Calculated properties

WVS4 (C2/m), nanosheet, 2 layers by r2SCAN+D3(BJ)-ATM → WF 6.0 eV
ordered Mg0.75Zn0.25O(11-20) (P3m1), 4.9 Å film by r2SCAN+D4 → ionization potential (IP) 5.6 eV
NaAg2 (Fd-3m), neutral silver vacancy defect (VAg), 24-atom cell, Ag-rich by r2SCAN → E_form 0.8 eV
sphalerite ZnSe, aluminum substitutional on zinc (AlZn), 1 in 16 by PBEsol → substitutional energy 1.0 eV